Calculated properties

## ring-opening of surface-bound cyclo[C(C)CCHCHCH] into CCHCHCHCC* on the aluminum/nickel-terminated (110) facet of NiAl
rev-vdW-DF2 results
remark: not checked against measurements
reaction energy (each species adsorbed separately): 0.14 eV

## reaction Ir(C2H4)2(Cp)* → Ir(C2H4)2* + (Cp)* on Ir(111)
optB88-vdW//rev-vdW-DF2 results
remark: this method puts whole depositions too far uphill
reaction energy (each species adsorbed separately): -2.58 eV

## reaction RhCl(PF3)2* + AlI2* → Rh(PF3)2* + AlClI2* on the Al/Rh-terminated RhAl(110) surface
rev-vdW-DF2 results
remark: this method puts whole depositions too far uphill; a pose with a barely broken bond is lower
reaction energy (each species adsorbed separately): -0.90 eV

## the reaction CH3CH* → CH2CH* + H* on Si-terminated tetragonal MoSi2(112)
rev-vdW-DF2 results
remark: not checked against measurements
reaction energy (each species adsorbed separately): 0.07 eV

## a-SiO2 with a surface OH coverage of 4.1 per nm², reaction O-H* + HfCp(NMe2)3 → O-Hf(C5H5)(NMe2)2* + HNMe2 (HfCp(NMe2)3 = (cyclopentadienyl)tris(dimethylamido)hafnium) at a full inhibitor layer of pivalic acid (bound by tBuCOOH + OH* → C5H9O2* + H2O; 2.8 per nm²), less one molecule per cell,, 1.45 nm² of surface per supercell
optB88-vdW//r2SCAN+rVV10 results
remark: not checked against measurements; one patch of a glass that a learned potential made; the slab has a lower form
reaction energy (from the separated reactants to the adsorbed products): -0.77 eV

## reaction CH3C(CH2)CHC(CH3)CH2O* → dmpd* + O* on Ru(10-11), dmpd: 2,4-dimethylpentadienyl
optB88-vdW//rev-vdW-DF2 results
remark: not checked against measurements
reaction energy (each species adsorbed separately): -1.13 eV

## AlN(0001) with 3/4 ML NH2 and 1/4 ML NH3 on the top-layer Al atoms, reaction NH2* + aniline → NHPh* + NH3, 1.00 nm² of surface per supercell
rev-vdW-DF2//r2SCAN+rVV10 results
remark: not checked against measurements; other bonds change too; the polar slab has an unscreened field
reaction energy (from the separated reactants to the separated products): 0.40 eV
desorption energy of the gaseous product: 0.30 eV

## reaction Mo(N(CH3)2)2* + H* → Mo(N(CH3)2)* + HN(CH3)2* on Mo(110)
optB88-vdW//rev-vdW-DF2 results
remark: this method puts whole depositions too far uphill
reaction energy (each species adsorbed separately): 1.30 eV

## Ti(C2H4)Cl3* → TiCl3* + C2H4* on the Al-terminated γ-TiAl (110) surface
rev-vdW-DF2 results
remark: this method puts whole depositions too far uphill
reaction energy (each species adsorbed separately): 0.54 eV

## pristine Co(0001), reaction [C6H5N]H* + MoO2Cl2 → [C6H5N]MoO2Cl* + HCl at a full inhibitor layer of aniline (bound by aniline → C6H6N* + ½ H2; 2.0 per nm²), 1.47 nm² of surface per supercell
r2SCAN+rVV10 results
remark: not checked against measurements; the separated products may be too high
reaction energy (from the separated reactants to the separated products): -1.92 eV

## bare W(110), reaction [C6H13S]* + Mo(CO)6 → [C6H13S]Mo(CO)5* + CO at a full inhibitor layer of hexanethiol (bound by HexSH → C6H13S* + ½ H2; 6.1 per nm²), 1.48 nm² cell
r2SCAN+rVV10 results
remark: not checked against measurements
reaction energy (from the separated reactants to the adsorbed products): 1.34 eV

## a-HfO2 with a surface OH coverage of 6.7 per nm², reaction O-H* + HfCl4 → O-HfCl3* + HCl at a full inhibitor layer of butylamine (bound by BuNH2 + OH* → C4H10N* + H2O; 4.2 per nm²), less one molecule per cell,, 1.19 nm² of surface per supercell
ωB97M-V//r2SCAN+rVV10 results
remark: not checked against measurements; one patch of a glass that a learned potential made; the separated products may be too high
reaction energy (from the separated reactants to the separated products): -1.16 eV

## the reaction RhI* → Rh* + I* on Rh(111)
rev-vdW-DF2 results
remark: this method puts whole depositions too far uphill
reaction energy (each species adsorbed separately): 0.04 eV

## amorphous Si36N22C28H54 (SiCN:H, [H] = 39 at.%), reaction Si-H + HBr → Si-Br + H2 of one molecule with one Si-H bond, attack at Si bearing 1 H and 3 N, leaving H attached to 1 Si, at one 1.49 Å bond selected for a low-energy product
r2SCAN on r2SCAN+rVV10 geometries results
remark: the same calculation in r2SCAN+rVV10 missed its lab check on reaction energies; the glass is a bond-switching model
reaction energy (from the free gas and the empty glass, with the by-product removed to the gas, negative if favourable): -0.96 eV

## scission of SiH2I2* into SiH2I* and I* on the (011) face of PtSi terminated by Si (axes b < a < c)
RPBE//rev-vdW-DF2 results
remark: not checked against measurements
reaction energy (each species adsorbed separately): -1.57 eV

## In2O3 glass, reaction In-O + HF → In-F + H-O of one molecule with one In-O bond, one representative bond of length 2.3 Å between the attacked In (bound to 7 O) and the departing O (bound to 4 In, at 99°, 107° and 121° to the bond)
r2SCAN+rVV10 results
remark: this method missed its lab check on reaction energies; a learned potential made the glass; other bonds change too; the search is unsure in glasses with a metal; the molecule falls apart with no barrier
reaction energy (from the free gas and the empty glass, negative if favourable): -0.29 eV